CsNaPdP2 (C2/m); r2SCAN+rVV10; static dielectric constant 9.4
Cs2NaAsO4 (P21/m); DFT-r2SCAN; static dielectric constant 7.9
ScAgS₂ (C2, No. 5); DFT-r2SCAN; static dielectric constant 19.0
Tl3AgTe2 (P21/c); r2SCAN+rVV10; static dielectric constant 35.2
Sc₁₁La₁₃O₃₆ (P-1, No. 2); DFT-r2SCAN; static dielectric constant 34.4
Hg3OCl (C2/c); DFT-r2SCAN; static dielectric constant 19.2
Na2CuTaS4 (I-42m); DFT-r2SCAN; static dielectric constant 14.9
InTeCl (Pnnm); r2SCAN+rVV10; static dielectric constant 10.4